## MoSi2 (I4/mmm, tetragonal), lanthanum impurity atoms dissolved, rich limits from the elemental reference phases or the onset of spontaneous vacancy formation, neglecting secondary compound phases
optB86b-vdW on r2SCAN geometries results
remark: the same calculation in r2SCAN missed its lab check; may not be converged with the cell's size; this route is in doubt
Q (V_Si mechanism, equilibrium, Mo-rich, from the most stable site): 1.14 eV
Si-rich equilibrium activation enthalpy of diffusion via V_Si, with its most stable site as the zero of energy: 1.82 eV